Calculated properties

When a Ga dopant on a Si site next to a Zr dopant on a Si site in alpha-quartz O2Si (overall spin moment 2 μB when the defect charge is +1, 1 μB when it is 0, metastable arrangement when it is +1) is calculated with HISS (remark: the same atoms are lower as another defect; such values missed their lab check), the effective phonon energy (charge +1, along the +1/0 configuration coordinate) is 26 meV, the relaxation energy (charge 0, from the geometry of charge +1) is 1.57 eV, the Huang Rhys factor (charge 0, from the geometry of charge +1) is 41, the effective phonon energy (charge 0, along the +1/0 configuration coordinate) is 32 meV and the emission width at 0 K (electron capture at charge +1) is 0.63 eV.

We ran r2SCAN+rVV10 on antipolar orthorhombic Pbca HfO2 with a beryllium cation fraction of 3.12% and a compensating oxygen-vacancy concentration of 1.56% of O sites (in-plane lattice fixed to the polar phase's (111) plane at -2% biaxial strain, most stable orientation of this phase, one Hf31BeO63 special quasirandom structure) (remark: not checked against measurements) and found that its energy relative to the polar Pca21 film is -21.7 meV per formula unit.